Calculated properties

According to DFT-r2SCAN, HfTaW$_2$Si$_2$ (No. 42) has a mean atomic volume of 16 Å³ per atom.

According to DFT-r2SCAN, AgAlGaS$_3$Br (No. 6) ((2+2) SL) has a mean atomic volume of 24 Å³ per atom.

According to DFT-r2SCAN, CaAsH (No. 160) has a mean atomic volume of 19 Å³ per atom.

According to DFT-HSE06, Ag$_2$AlGaS$_4$ (No. 156) ((2+2) SL) has a mean atomic volume of 19 Å³ per atom.

According to PBEsol+D3, ordered InSe$_{0.5}$S$_{0.5}$ (No. 10) ((1+1) SL) (remark: doubtful: it relaxed to a cell whose proportions differ from the given one's by over 8%) has a calculated bandgap energy of 0.4 eV.

At the DFT-r2SCAN level, PdPtAuZn (No. 123) ((2+2) SL) shows a formation energy per atom of -0.3 eV per atom.

According to RPA@r2SCAN, TaRh (No. 123) has a formation energy per atom of -0.5 eV per atom.

At the DFT-HSE06 level, Sc2AgMg (Cmcm) (remark: doubtful: it includes the strain energy of another functional's geometry) shows a formation energy per atom of -0.2 eV per atom.

According to DFT-PBEsol, Mo$_2$Pd$_3$Au$_3$ (No. 47) ((1+1) SL) has a D$_{calc}$ of 14.84 g/cm³, an avg. NN distance r$_{NN}$ of 2.766 Å, a unit cell dimension a of 3.888 Å, a unit-cell parameter b of 3.959 Å, a unit-cell edge length c of 8.011 Å and an average distance from Au to its 12 nearest neighbors of 2.800 Å.

At the rSCAN level, Mg$_2$YSi$_2$ (No. 139) shows a calculated bandgap energy of 0.0 eV.

According to DFT-PBEsol, FeRuN4 (P2/m) (1 + 1 superlattice) has a mean atomic volume of 8 Å³ per atom.

At the HISS+SOC level, IrGe (No. 62) shows a density of electronic states g(E) within roughly 0.4 eV on either side of the Fermi level of 0.396 states/eV per atom.

According to DFT-r2SCAN, VRu2Si (Fm-3m) (remark: not the ground state) has a mean atomic volume of 13 Å³ per atom.

At the vdW-DF2 level, TiCoCu (Cmcm) (remark: doubtful: it includes the strain energy of another functional's geometry) shows a formation energy per atom of -0.2 eV per atom.

According to DFT-r2SCAN, Ti$_2$Ru$_3$Sb$_2$ (No. 160) has a directionally averaged hole effective mass (harmonic mean) of 0.644 m0.

According to optB88-vdW, Ba$_2$Ga$_6$SiGe (No. 38) ((1+1) SL) (remark: doubtful) has a density of electronic states g(E) within roughly 0.4 eV on either side of the Fermi level of 0.259 states/eV per atom.

According to DFT-PBEsol, Li$_2$RuIrNi$_2$Ga$_2$ (No. 115) ((2+2) SL) has a mean atomic volume of 12 Å³ per atom.

At the DFT-PBEsol level, Ti$_6$InSn (No. 25) ((1+1) SL) shows a formation energy per atom of -0.3 eV per atom.

According to r2SCAN+rVV10, a two-dimensional structure of NpO$_2$F$_2$ has a magnetic moment per atom of 0.2 μ_B/atom.

According to DFT-r2SCAN, SrCaAg$_2$As$_2$ (No. 164) has an elastic modulus C$_{44}$ of 28.70 GPa, a Poisson's ratio from the Hill-averaged bulk and shear moduli of 0.256, a longitudinal sound speed in the polycrystalline material of 4.222 km/s, a speed of sound (shear waves, polycrystal) of 2.418 km/s and a θ$_D$ from elastic constants of 278.8 K.

At the mBEEF level, Fe$_3$Pd$_4$Ni (No. 139) shows a magnetic moment per atom of 1.5 μ_B/atom.

According to r2SCAN+D3(BJ), ordered Zr$_{0.5}$Ti$_{0.5}$S$_2$ (No. 10) has a mean atomic volume of 21 Å³ per atom.

At the DFT-HSE06 level, Cu$_2$AlGaTe$_4$ (No. 82) ((1+1) SL) shows a directionally averaged hole effective mass (harmonic mean) of 0.281 m0.

According to DFT-PBEsol, Pd$_4$Ag$_2$AlGa (No. 47) ((2+2) SL) has a formation energy per atom of -0.5 eV per atom.